DFT results

monoclinic Sn$_{3}$ZnNa$_{2}$ in Cm, temperature: 300, bands: hse06, doping: 20 / Boltzmann transport with scattering in proportion to the density of states (r²SCAN's bands fitted to HSE06's, with spin-orbit coupling) / thermopower at room temperature for electron doping of 10²⁰ cm⁻³ in the DOS scattering model 2 μV/K / thermopower at p = 10²⁰ cm⁻³ and T = 300 K with a scattering rate proportional to the density of states 0.0 μV/K
stannite Cu2CdSnS4 in I-42m, temperature: 300, doping: 20 / scattering in proportion to the density of states in r²SCAN with spin-orbit coupling / thermopower at room temperature for electron doping of 10²⁰ cm⁻³ in the DOS scattering model 1 μV/K / thermopower at p = 10²⁰ cm⁻³ and T = 300 K with a scattering rate proportional to the density of states 120 μV/K